Calculated properties

amorphous Si4O5N2 network, reaction Si-N + HF → Si-F + H-N of one molecule with one Si-N bond, one representative 1.73 Å bond, attacked Si coordinated by 2 O and 2 N, leaving N by 3 Si at 131° and 131° to that bond
functional: PBE0-D3(BJ) on r2SCAN+rVV10 geometries
remark: not checked against measurements; a learned potential made the glass
energy of the molecule beside the bond before it reacts (relative to the free gas and the empty glass): -0.43 eV

fluorinated wurtzite ZnO (10-10) surface with an F coverage of 11.9 nm⁻², reaction Zn* + 2 F* + SiCl4(g) → Zn vacancy + ZnFCl(g) + SiFCl3(g) at a top Zn atom (originally bonded to 4 F and 1 O), 1.34 nm² slab cell
functional: rev-vdW-DF2//r2SCAN+rVV10
remark: r2SCAN+rVV10 missed its lab check on which materials etch; the surface is metastable, as it has a lower form
overall reaction energy per atom removed: 1.12 eV